DFT results

[HSE06 hybrid DFT] hexagonal La₂O₃ (P3̄m1), Zr–O defect pair (Zr_La–Oᵢ), charge +2, spin 1/2, about C1 symmetry, nucleus: La with 8 O at 2.30 to 2.88 Å, 2.88 Å from the atom with the most spin (remark: the isotropic part lacks core polarization): eigenvalue of the ¹³⁹La hyperfine interaction tensor with the smallest absolute value = -12.6 MHz, ¹³⁹La A-tensor principal component (intermediate in magnitude) = -13.3 MHz, eigenvalue of the ¹³⁹La hyperfine interaction tensor with the largest absolute value = -18.1 MHz
[HSE06 hybrid DFT] zircon-type HfSiO₄, La replacing Hf (LaHf), charge +1, spin 1, about C1 symmetry, nucleus: La with 8 O at 2.31 to 2.46 Å, part of the defect, 4.84 Å from the atom with the most spin (remark: the defect's images may have set the spin's place; the isotropic part lacks core polarization): eigenvalue of the ¹³⁹La hyperfine interaction tensor with the smallest absolute value = 3.70 MHz, ¹³⁹La A-tensor principal component (intermediate in magnitude) = 14.7 MHz, eigenvalue of the ¹³⁹La hyperfine interaction tensor with the largest absolute value = 17.0 MHz